First-principles data

crystal & system & theory & remark & log10 of the reaction probability per collision from the gas (300 °C, if the layer doesn't block it) \\
\hline
HCOOH(ads) → COOH(ads) + H(ads) on Mo(110) at an O precoverage of 10.7 nm⁻² & in-plane cell area 1.12 nm² & harmonic transition-state theory on RPBE//rev-vdW-DF2 & the layer has a lower arrangement that the search missed; the barrier may be far too high, as the path may not begin at the reactant's lowest pose; counts from the reactant's rearranged layer; the top may be too high, as its layer is in a higher form than the reactant's; any barrier to entering the layer is left out & -10.0 \\
reaction Ru(C2H5)Cp(CO)2* → Ru(cyclo[CCHCHCHCH])(C2H5)(CO)2* + H* on Ru(0001) precovered with 3.8 NH per nm² & in-plane cell area 1.59 nm² & harmonic transition-state theory on RPBE//rev-vdW-DF2 & the barrier may be too high, as the path starts above the reactants' lowest state; may be too fast, as any rise to the separated fragments isn't counted & -13.4 \\
the reaction CH3CH(CH3)OH* → CH3CH(CH3)O* + H* on Rh(111) precovered with 9.9 CO per nm² & 1.01 nm² cell & harmonic transition-state theory on RPBE//rev-vdW-DF2 & may be too fast, as any rise to the separated fragments isn't counted & -26.8 \\